Simulation summary

compound & case & functional & remark & result \\
\hline
reaction Co(EtCp)2* → Co(cyclo[C(CHCH3)CHCHCHCH])(EtCp)* + H* on Si-terminated CoSi2(111) precovered with 2.7 N(CH3)2 per nm² & A = 1.49 nm² & harmonic transition-state theory on r2SCAN+rVV10//rev-vdW-DF2 & the same calculation in rev-vdW-DF2 missed its lab check on clean surfaces' barriers; may be too fast, as any rise to the separated fragments isn't counted & log10 of the forward rate coefficient in s⁻¹ at 200 °C 0.9; log10 of the forward rate coefficient in s⁻¹ at 300 °C 3.1; log10 of the forward rate coefficient in s⁻¹ at 400 °C 4.6; base-10 logarithm of the reaction probability per incident gas molecule at 300 °C, if not blocked by the layer -3.7 \\
reactant complex of the gas-phase oxidative addition Rh(hfac)(CO) + CH3CH2I → Rh(C2H5)(hfac)I(CO) & singlet; hfac: hexafluoroacetylacetonate & ωB97M-V//ωB97X-D3(BJ) & not checked against measurements & enthalpy minus the summed enthalpies of the isolated reactants, all at 298 K -127.8 kJ/mol \\
Ge substituting for Ru at the Σ3 (111)[1-10] symmetric tilt grain boundary in RuAl with the CsCl structure & Ru substitutional site, 1.2 Å off the boundary plane, 1 solute/0.62 nm² & r²SCAN & not checked against measurements & solute binding energy relative to a substitutional site in bulk RuAl, negative if bound -0.93 eV \\
HfO2/SiO2 on Si0.75Ge0.25(001) strained to Si & Ge atom (bonded to 1 B at 2.08 Å, 2 Si at 2.38 to 2.40 Å and 1 Ge at 2.43 Å; bonded to the added B; 1.7 Å into the Si0.75Ge0.25 from the Si0.75Ge0.25/SiO2 interface at the channel's lower face) at a Si dangling bond (backed by two Ge and one O) with B in place of the Si (charge 0; 0.9 Å into the Si0.75Ge0.25 from the Si0.75Ge0.25/SiO2 interface at the channel's lower face) in a stack & PBEsol ΔSCF on HSE06 geometries & atoms' shifts narrowly missed their lab check; one small model of the interface; the alloy is an ordered stand-in & Ge 2p CLS vs. the mean BE in the defect-free Si0.75Ge0.25 interior -0.11 eV; initial-state part of ΔEB(Ge 2p) w.r.t. the mean EB of interior sites in Si0.75Ge0.25 with the defect absent -0.19 eV; Ge 2p core-level shift due to final-state screening, measured from the interior average of the Si0.75Ge0.25 with the defect absent 0.08 eV \\
protolysis reaction RhCl3(g) + (CH3)2NNH2(g) → Rh(CH3N(CH3)NH)Cl2(g) + HCl(g) & - & ωB97X-D3(BJ) & - & R_H–N (reacting bond in reactant 2) 1.01 Å; H–N Mayer bond order in the second reactant (reacting bond) 0.99 \\
H interstitial near the amorphous Al2O3/amorphous SiO2 interface & 2.6 Å inside a-Al2O3 from interface 1, coordinated by 1 O (q = +1) or 2 Al (q = -1) & HSE06 & one site in one model; its depth differs with its charge; this method missed its lab check & Fermi level above the amorphous Al2O3 VBM at which charge states +1 and -1 have equal formation energy 3.62 eV; EC − Et (+1/-1, a-Al2O3) 1.81 eV; Fermi level above the amorphous SiO2 VBM at which charge states +1 and -1 have equal formation energy 4.14 eV; EC − Et (+1/-1, a-SiO2) 3.33 eV \\
α-cristobalite SiO2(101) with 4.9 Q3 silanols (single Si-OH) per nm² & reaction O-SbCl2* + Te(SiMe3)2 → O-SbCl(Te(SiMe3))* + SiMe3Cl (ligand swap with a co-reactant; following O-H* + SbCl3 → O-SbCl2* + HCl; the grafted Sb is bonded to one O of the surface), surface supercell of 1.63 nm² & transition-state theory on rev-vdW-DF2//r2SCAN+rVV10 & not checked against measurements & log10 k (s⁻¹) for barrier crossing from the adsorbed state, 100 °C 0.4; log10 k (s⁻¹) for barrier crossing from the adsorbed state, 200 °C 2.8; log10 k (s⁻¹) for barrier crossing from the adsorbed state, 300 °C 4.3; log10 k (s⁻¹) for barrier crossing from the adsorbed state, 400 °C 5.4 \\
one rhodium atom replacing aluminum in the outermost plane of the aluminum-terminated (110) face of gamma-TiAl & planes indexed using the cell with four atoms & r2SCAN+rVV10 on rescaled rev-vdW-DF2 geometries & the same calculation in rev-vdW-DF2 missed its lab check on pure metals; the slab may have a lower magnetic state & E_sub (Rh replacing Al, solid Rh and Al as references) -0.42 eV; segregation energy relative to the equivalent site 5.5 Å below the surface (negative if this site is favored) 0.08 eV \\